{"compound": "RhPdPt", "space_group": "P3m1", "method": "r²SCAN", "mean Bader charge (Rh) [e]": 0.12, "mean Bader charge (Pd) [e]": 0.02, "mean Bader charge (Pt) [e]": -0.14}
{"compound": "Ag1 Y2 Zr1", "space_group": "P4/mmm", "method": "r²SCAN", "field gradient Vzz (Ag) [×10²¹ V/m²]": -4.18, "field gradient's asymmetry (Ag)": 0.00}